Calculated properties

Within HSEsol, VNbMo₄ (P3̄m1) is found to have a bulk modulus B of 271 GPa.
Within DFT (PBEsol), AgSbSe (Pnma) is found to have a bulk modulus B of 46 GPa.